Calculated properties

the second transition state in the aqueous cleavage of the Ti-N bond of Ti(OOH)(OH)2-NHTi(OH)3 (a cluster model of titanium nitride in peroxide) by H2O2 (keeping its O-O bond) (3 further explicit waters, etchant at 1 mol/L, a path on which the metal first binds the new group; at this point: H transfer) was studied in B3LYP-D4/C-PCM, where its Ti-N distance (bond to the leaving group) equals 2.061 Å and its magnitude of the imaginary frequency equals 600 cm-1.
Within harmonic transition-state theory on optB88-vdW//rev-vdW-DF2, the reaction Ni(CH2CHCH2)(Cp)* → Ni(Cp)* + CH2CHCH2* on Ni/Si-terminated NiSi(111) precovered with 2.6 H per nm² (1.16 nm² cell) (remark: the same calculation in rev-vdW-DF2 missed its lab check on clean surfaces' barriers; the barrier may be too high, as the path starts above the reactants' lowest state; the layer rearranges into a higher form than its reference, and a lower one may exist; may be too fast, as any rise to the separated fragments isn't counted) is found to have a log10 of the reaction probability per collision from the gas (300 °C, if the layer doesn't block it) of -1.5.
The reaction Co* + TaCl5(g) → [1 Ta in Co's place, with 3 Cl adsorbed]* + CoCl2(g) at a top Co atom (originally bonded to 5 O) on adsorbate-free CoO(100) (A = 1.42 nm² per surface cell) was studied in RPBE//r2SCAN+rVV10 (remark: not checked against measurements; a structure isn't fully relaxed), where its reaction energy of the conversion equals -2.07 eV.
Within G0W0@ωB97X-D3(BJ)//ωB97X-D3(BJ), gaseous Hf(NMe2)2(OiPr) (name: bis(dimethylamido)(isopropoxo)hafnium) (remark: not checked against measurements) is found to have a binding energy of occupied level 19 (counted from the highest, with levels of like energy grouped) of 22.6 eV, a binding energy of occupied level 20 (counted from the highest, with levels of like energy grouped) of 24.2 eV, a binding energy of occupied level 21 (counted from the highest, with levels of like energy grouped) of 26.9 eV, a binding energy of occupied level 22 (counted from the highest, with levels of like energy grouped) of 29.8 eV, a binding energy of occupied level 23 (counted from the highest, with levels of like energy grouped) of 39.0 eV and a binding energy of occupied level 24 (counted from the highest, with levels of like energy grouped) of 39.4 eV.